rev-vdW-DF2 gives the reaction CH3C(CH2)(CH3)N* → CH3C(CH3)N* + CH2* on Si-terminated TaSi2(10-12) (remark: not checked against measurements; the surface itself rearranges) a ΔE of reaction with adsorbates at infinite separation of 0.40 eV. r²SCAN+rVV10//rev-vdW-DF2 predicts that the elementary step cyclo[CH(SiI2)CHCHCHCH]* → cyclo[CH(SiI)CHCHCHCH]* + I* over Si-terminated MoSi2(112) (tetragonal phase) (remark: not checked against measurements; the surface itself rearranges) has a ΔE of reaction with adsorbates at infinite separation of -0.30 eV. HSE06-D3(BJ)//r²SCAN+rVV10 gives the etch step (*Ge)2(*GeH)GeH + F(g) → (*Ge)2(*GeH)Ge• + HF(g) (F• taking H) on hydrogen-passivated Ge(100)-2×1 surface with one hydrogen atom on each dimer atom (1.28 nm² surface cell) (remark: not checked against measurements) a reaction energy ΔEr (free reactants → free products) of -2.80 eV, a ΔE (separated reactants → adsorbed products) of -2.94 eV and a desorption energy E_des of the volatile product of 0.15 eV. optB88-vdW//r²SCAN+rVV10 predicts that the reaction RuCpEt(CO)2 → Ru(C5H5)Et(CO)* + CO* (RuCpEt(CO)2 = dicarbonyl(cyclopentadienyl)(ethyl)ruthenium) on bare Mo(110) surface (1.12 nm² supercell) (remark: not checked against measurements) has an energy of the adsorbed products relative to the separated reactants of -3.99 eV.